Calculated properties

heterostructure of Al2O3 on 4H-SiC with (0001) substrate orientation, O atom (bonded to 1 C at 1.44 Å and 1 Al at 1.74 Å with an angle of 139°; 2.5 Å from the defect's centre; 0.5 Å into the amorphous Al2O3 from the interface at the C face (000-1) of 4H-SiC) at an O vacancy (charge -2; 1.8 Å into the amorphous Al2O3 from the interface at the C face (000-1) of 4H-SiC) in a stack by hybrid DFT (HSE06) (remark: one small model of the interface) -> ground-state intrinsic atomic orbital charge q_IAO of O -0.65 e
SiO2/Si(111) stack, O atom (bonded to 2 Si at 1.63 to 1.64 Å with an angle of 150°; 0.0 Å from the defect's centre; 4.2 Å into the amorphous SiO2 from the interface) at an O dangling bond (backed by one Si) (charge +1; 4.2 Å into the amorphous SiO2 from the interface) in a stack by hybrid DFT (HSE06) (remark: one small model of the interface; atoms move off their sites; the defect has rebonded away from its first site) -> ground-state intrinsic atomic orbital charge q_IAO of O -0.92 e
Si2N2O/Si(001) stack, O atom (bonded to 2 Si at 1.59 to 1.66 Å with an angle of 167°; 2.6 Å from the defect's centre; 0.3 Å into the amorphous Si2N2O from the interface) at an O vacancy (charge 0; 0.1 Å into the Si from the interface) in a stack by hybrid DFT (HSE06) (remark: one small model of the interface) -> ground-state intrinsic atomic orbital charge q_IAO of O -0.88 e
amorphous InGaZnO4 capped with amorphous SiO2 (model no. 2), O atom (bonded to 1 H at 0.97 Å, 2 Zn at 2.00 to 2.10 Å and 1 In at 2.24 Å; bonded to the added H; 2.6 Å into the amorphous InGaZnO4 from the interface) at an O vacancy with added H and F (charge +2; 0.9 Å into the amorphous InGaZnO4 from the interface) in a stack by hybrid DFT (HSE06) (remark: one small model of the interface) -> ground-state intrinsic atomic orbital charge q_IAO of O -0.97 e
heterostructure of SiO2 on 4H-SiC with (11-20) substrate orientation, O atom (bonded to 3 Si at 1.73 to 1.96 Å; 0.4 Å from the defect's centre; 1.1 Å into the 4H-SiC from the interface) at a C vacancy (charge 0; 0.8 Å into the 4H-SiC from the interface) in a stack by hybrid DFT (HSE06) (remark: one small model of the interface; atoms move off their sites) -> ground-state intrinsic atomic orbital charge q_IAO of O -0.81 e
amorphous ZrO2 on an amorphous Al2O3 substrate, O atom (bonded to 4 Zr at 2.11 to 2.50 Å; 2.1 Å from the defect's centre; 4.4 Å into the amorphous ZrO2 from the interface) at an O vacancy (charge +2; 5.5 Å into the amorphous ZrO2 from the interface) in a stack by hybrid DFT (HSE06) (remark: one small model of the interface; includes a wider rearrangement of the stack) -> ground-state intrinsic atomic orbital charge q_IAO of O -0.84 e
interface model of orthorhombic Hf0.5Zr0.5O2(100) on a-SiO2, O atom (bonded to 1 Si at 1.63 Å, 1 Zr at 2.15 Å and 1 Hf at 2.24 Å; 2.8 Å from the defect's centre; at the interface) at an O vacancy (charge -2; 0.4 Å into the orthorhombic Hf0.5Zr0.5O2 from the interface) in a stack by hybrid DFT (HSE06) (remark: one small model of the interface; the alloy is an ordered stand-in) -> ground-state intrinsic atomic orbital charge q_IAO of O -0.86 e
SiO2/Si3N4, O atom (bonded to 3 Si at 1.74 to 1.96 Å; 4.2 Å from the defect's centre; 1.8 Å into the amorphous SiO2 from the interface) at an O vacancy (charge +2; 5.1 Å into the amorphous SiO2 from the interface) in a stack by hybrid DFT (HSE06) (remark: one small model of the interface) -> ground-state intrinsic atomic orbital charge q_IAO of O -0.84 e
GeO2 on Ge(001), O atom (bonded to 3 Ge at 1.92 to 2.02 Å; 2.0 Å from the defect's centre; 4.9 Å into the amorphous GeO2 from the interface) at a Ge dangling bond (backed by three O) (charge +1; 4.4 Å into the amorphous GeO2 from the interface) in a stack by hybrid DFT (HSE06) (remark: one small model of the interface; atoms move off their sites) -> ground-state intrinsic atomic orbital charge q_IAO of O -0.78 e
SiO2 on Si0.75Ge0.25(110) strained to Si, O atom (bonded to 2 Si at 1.60 Å with an angle of 122°; 4.0 Å from the defect's centre; 2.6 Å into the amorphous SiO2 from the interface) at a Si dangling bond (backed by three Si, a centre of the Pb family) with N in place of the Si (charge 0; 1.2 Å into the Si0.75Ge0.25 from the interface) in a stack by hybrid DFT (HSE06) (remark: one small model of the interface) -> ground-state intrinsic atomic orbital charge q_IAO of O -0.92 e
(0001) Al0.25Ga0.75N capped with Al2O3, O atom (bonded to 3 Al at 1.78 to 2.05 Å; 2.3 Å from the defect's centre; 3.4 Å into the amorphous Al2O3 from the interface at the Ga face (0001) of Al0.25Ga0.75N) at an O vacancy (charge 0; 2.7 Å into the amorphous Al2O3 from the interface at the Ga face (0001) of Al0.25Ga0.75N) in a stack by hybrid DFT (HSE06) (remark: one small model of the interface; the glass has partly ordered; atoms move off their sites) -> ground-state intrinsic atomic orbital charge q_IAO of O -0.89 e
Al2O3/Si(001) stack, O atom (bonded to 3 Al at 1.73 to 2.03 Å; 3.3 Å from the defect's centre; 2.5 Å into the amorphous Al2O3 from the interface) at a Si dangling bond (backed by two Si and one O) (charge -1; 0.6 Å into the Si from the interface) in a stack by hybrid DFT (HSE06) (remark: one small model of the interface) -> ground-state intrinsic atomic orbital charge q_IAO of O -0.91 e
amorphous Al2O3 on an amorphous InGaZnO4 substrate, O atom (bonded to 1 W at 1.78 Å and 2 Zn at 2.07 to 2.30 Å; bonded to the added W; 5.3 Å into the amorphous InGaZnO4 from the interface) at W on Ga's site with added H (charge +4; 6.7 Å into the amorphous InGaZnO4 from the interface) in a stack by hybrid DFT (HSE06) (remark: one small model of the interface; includes a wider rearrangement of the stack) -> ground-state intrinsic atomic orbital charge q_IAO of O -0.79 e
HfO2/Si(001) stack, O atom (bonded to 3 Hf at 2.03 to 2.28 Å; 2.4 Å from the defect's centre; 2.8 Å into the amorphous HfO2 from the interface) at an O vacancy (charge 0; 2.7 Å into the amorphous HfO2 from the interface) in a stack by hybrid DFT (HSE06) (remark: one small model of the interface) -> ground-state intrinsic atomic orbital charge q_IAO of O -0.78 e
amorphous HfO2 on an amorphous InGaZn4O7 substrate, O atom (bonded to 1 H at 1.00 Å, 1 Zn at 1.99 Å and 1 In at 2.08 Å; bonded to the added H; 2.1 Å into the amorphous InGaZn4O7 from the interface) at N on O's site with added H (charge +6; 4.0 Å into the amorphous InGaZn4O7 from the interface) in a stack by hybrid DFT (HSE06) (remark: one small model of the interface; includes a wider rearrangement of the stack; an unsure alignment; atoms move off their sites) -> ground-state intrinsic atomic orbital charge q_IAO of O -0.96 e
amorphous Al2O3 on an amorphous InGa3Zn2O8 substrate, O atom (bonded to 3 Al at 1.75 to 1.96 Å; 2.3 Å from the defect's centre; 5.4 Å into the amorphous Al2O3 from the other interface) at an O vacancy (charge +2; 5.2 Å into the amorphous Al2O3 from the interface) in a stack by hybrid DFT (HSE06) (remark: one small model of the interface) -> ground-state intrinsic atomic orbital charge q_IAO of O -0.88 e
m-HfO2(001) on a-SiO2, O atom (bonded to 1 Al at 1.90 Å and 2 Hf at 2.15 to 2.19 Å; bonded to the added Al; 1.8 Å into the monoclinic HfO2 from the interface) at an O vacancy with 2 Al in place of 2 Hf beside it (charge -2; 1.3 Å into the monoclinic HfO2 from the interface) in a stack by hybrid DFT (HSE06) (remark: one small model of the interface; includes a wider rearrangement of the stack) -> ground-state intrinsic atomic orbital charge q_IAO of O -0.83 e